| compound | system | functional | remark | Ti–O bond length [angstrom] | distance from adsorbate Ti to the bonded surface N atom [angstrom] | height relative to the topmost heavy atom of the surface before adsorption [angstrom] |
|---|---|---|---|---|---|---|
| (111) face of TiN with NH filling all positions of the missing next nitrogen layer | Ti atom (in C9H21O3Ti; bonded to 3 O, and to N of the surface) of the adsorbed product of the step N-H* + Ti(OiPr)4 → N-Ti(OiPr)3* + iPrOH, coverage = 1.08/nm2 | r2SCAN+rVV10 | an idealized termination; the product may have lower forms | 1.83 | 1.87 | 1.9 |